First-principles data

| Crystal | Space group | Case | Method | Remark | Result |
|---|---|---|---|---|---|
| KMo3Se3 | P63/m, hexagonal | chlorine substitutional on selenium, 1 in 12 | PET-OMAD-S (machine-learned potential) | - | substitution energy 0.25 eV |
| (100)-oriented Ga3Al2Sb5 surface | Imm2, orthorhombic | 8.7 Å film | HSE06 | - | VBM depth below vacuum 5.08 eV |
| ScAlIn2O6 | R3, rhombohedral | - | PBEsol | - | ScInO3–AlInO3 mixing energy (R3c endmembers as reference) 6.685 meV atom⁻¹ |
| ScInAl2O6 | R3, rhombohedral | - | PBEsol | - | S-wave velocity of the polycrystalline material 4.441 km/s; elastic Debye temperature θD 683.1 K |
| willemite-II silicon nitride | - | oxygen substitutional on nitrogen, 1 in 16 | MACE-MPA-0 (machine-learned potential) | - | substitution energy -1.92 eV |
| (11-20)-oriented CsLuS2 surface | P63/mmc, hexagonal | 5.9 Å film | PBEsol+D3 | - | VBM depth below vacuum 3.53 eV |
| (100)-oriented HfSnO4 surface | Cmmm, orthorhombic | 13.7 Å film | PBE | - | electron affinity 6.10 eV |
| (11-20)-oriented InGaNAs surface | R3m, rhombohedral | 7.4 Å film | PBE | doubtful: it includes the strain energy of another functional's geometry | surface energy per unit area 0.50 J m-2 |
| Li2TaNbO6 | R3 | - | mBJ | doubtful | me* 4.01 m_0 |
| (100)-oriented orthorhombic zinc monoantimonide surface | Pbca, orthorhombic | 9.4 Å film | PBE+D3 | doubtful: it includes the strain energy of another functional's geometry | surface energy per unit area 0.58 J m-2 |
| orthorhombic Ag2SO4 | Fddd | (010) surface, 14.2 Å film | r2SCAN | - | electron affinity 4.66 eV |
| ScSe (scandium monoselenide) | I4/mmm, tetragonal | iodine substitutional on selenium, under -1.6% of biaxial strain in the (001) plane, 1 in 16 | PBE | - | substitution energy 2.65 eV |